Computed values

α-cristobalite SiO2(101) slab with 4.9 single Si–OH groups per square nanometer of surface, reaction Ge-O-H* + TiCl4 → Ge-O-TiCl3* + HCl (next cycle's ligand exchange; following O-H* + GeCl4 → O-GeCl3* + HCl and then O-GeCl3* + H2O → O-GeCl2(OH)* + HCl and then O-GeCl2(OH)* + H2O → O-GeCl(OH)2* + HCl and then O-GeCl(OH)2* + H2O → O-Ge(OH)3* + HCl; the grafted Ge is bonded to one O of the surface), 1.63 nm² supercell by transition-state theory on HSE06-D3(BJ)//r²SCAN+rVV10 with a ωB97M-V cluster correction (remark: r2SCAN+rVV10 missed its lab check on barriers) => common logarithm of the reaction rate in s⁻¹ per open site under 1 Torr of reactant gas at 100 °C 2.5, common logarithm of the reaction rate in s⁻¹ per open site under 1 Torr of reactant gas at 200 °C 2.3, common logarithm of the reaction rate in s⁻¹ per open site under 1 Torr of reactant gas at 300 °C 2.2, common logarithm of the reaction rate in s⁻¹ per open site under 1 Torr of reactant gas at 400 °C 2.2, log10 of the rate constant (s⁻¹) for reaction from the adsorbed state at 100 °C 3.1, log10 of the rate constant (s⁻¹) for reaction from the adsorbed state at 200 °C 5.2
Si(100)-(2×1) with a monolayer of hydrogen (one H on every dimerized Si), reaction Si-H* + SiH3Me → Si-SiH2Me* + H2 (ligand exchange on a hydrogen-ended surface), 1.18 nm² supercell by transition-state theory on r²SCAN+rVV10 (remark: not checked against measurements; a lower path may exist) => common logarithm of the reaction rate in s⁻¹ per open site under 1 Torr of reactant gas at 100 °C -27.4, common logarithm of the reaction rate in s⁻¹ per open site under 1 Torr of reactant gas at 200 °C -21.2, common logarithm of the reaction rate in s⁻¹ per open site under 1 Torr of reactant gas at 300 °C -17.0, common logarithm of the reaction rate in s⁻¹ per open site under 1 Torr of reactant gas at 400 °C -14.1, log10 of the rate constant (s⁻¹) for reaction from the adsorbed state at 100 °C -20.3, log10 of the rate constant (s⁻¹) for reaction from the adsorbed state at 200 °C -13.6